According to HSE06 on r2SCAN geometries, an In atom (bonded to 4 O at 2.05 to 2.12 Å) in non-crystalline In-Zn oxide of metal composition In:Zn = 2:1 (defect-free, melt-quenched sample 8) (remark: such values missed their lab check, which had only other elements; a learned potential made the glass) has a quadrupole coupling C_Q of ¹¹⁵In of 240 MHz. At the DFT (r2SCAN) level, an In atom (bonded to 4 O; to 5 O without the defect; 3.07 Å from the defect) at interstitial H (charge -1; as a hydroxyl; nearest metals In at 2.5 Å, In at 2.7 Å, In at 2.9 Å, In at 2.9 Å and In at 3.1 Å) in a-In2O3 (remark: such values missed their lab check, which had only other elements; a learned potential made the glass; the structure isn't a minimum in HSE06; it may ionize in a larger cell; metals trap two of the electrons, and in HSE06 such forms are almost never as stable as charge +1) shows a quadrupole coupling C_Q of ¹¹⁵In of -243 MHz and a field-gradient asymmetry η of 0.56. At the HSE06 on r2SCAN geometries level, an In atom (bonded to 6 O at 2.06 to 2.41 Å) (the higher in coupling of 2 such) in a-In–Ga–Zn–O with cation ratio In:Ga:Zn = 3:2:1 (defect-free, melt-quenched sample 4) (remark: such values missed their lab check, which had only other elements; a learned potential made the glass) shows a quadrupole coupling C_Q of ¹¹⁵In of 247 MHz. According to DFT (r2SCAN), an In atom (bonded to 5 O at 2.07 to 2.25 Å) in non-crystalline In-Zn oxide of metal composition In:Zn = 1:2 (defect-free, melt-quenched sample 6) (remark: such values missed their lab check, which had only other elements; a learned potential made the glass) has a quadrupole coupling C_Q of ¹¹⁵In of -237 MHz and a field-gradient asymmetry η of 0.84. According to HSE06 on r2SCAN geometries, an In atom (bonded to 4 O at 2.01 to 2.08 Å) in a-In–Ga–Zn–O with cation ratio In:Ga:Zn = 3:1:1 (defect-free, melt-quenched sample 8) (remark: such values missed their lab check, which had only other elements; a learned potential made the glass) has a quadrupole coupling C_Q of ¹¹⁵In of -148 MHz.